Task: estimate the r2SCAN+rVV10 result for an interstitial palladium atom in ordered Ga0.5Al0.5Sb [P-4m2] (alloy with ordered site occupancies).
Answer: Bader charge on Pd for defect charge state q = 0 -0.71 e

Q: What does transition-state theory on rev-vdW-DF2//r2SCAN+rVV10 give for the etch step O3(g) → O (on 1 Se) + O2 (near the surface, with no covalent bond to it) (O3 breaking its O-O bond) on 1L-WSe2 (surface unit cell of 1.51 nm²) (remark: not checked against measurements; a spin crossing wasn't calculated)?
A: The base-10 logarithm of the forward rate per unoccupied site in s⁻¹, from the gas at 1 Torr, 25 °C is -3.6, the base-10 logarithm of the forward rate per unoccupied site in s⁻¹, from the gas at 1 Torr, 250 °C is -0.7, the base-10 logarithm of the forward rate per unoccupied site in s⁻¹, from the gas at 1 Torr, 600 °C is 1.0, the log10 k (k in s⁻¹) at 25 °C, starting from the adsorbed state is 2.0, the log10 k (k in s⁻¹) at 250 °C, starting from the adsorbed state is 6.7 and the log10 k (k in s⁻¹) at 600 °C, starting from the adsorbed state is 9.2.

Q: What does r2SCAN give for a phosphorus atom occupying a silicon lattice site next to a silicon vacancy defect in α-quartz silicon(IV) oxide (overall spin moment 1 μB when the defect charge is 0, 0 μB when it is -1, metastable arrangement when it is -1) (remark: one vibration describes it poorly; such values missed their lab check)?
A: The dimensionless Huang–Rhys coupling constant S for the defect relaxing in charge state 0 from its charge -1 geometry is 35, the ħΩ (charge 0, 0/-1 configuration coordinate) is 26 meV, the dimensionless Huang–Rhys coupling constant S for the defect relaxing in charge state -1 from its charge 0 geometry is 73, the ħΩ (charge -1, 0/-1 configuration coordinate) is 45 meV and the 0 K emission peak width (FWHM) for capture of a VBM hole by the -1 charge state is 0.50 eV.

Q: What does RPBE give for Ir diffusion in bulk fcc Rh (remark: the same calculation in r2SCAN missed its lab check)?
A: The excess energy of Ir on a substitutional site over the most favorable Ir configuration there is 0.00 eV and the substitutional iridium–rhodium vacancy pair energy relative to the most stable iridium state there is 1.67 eV.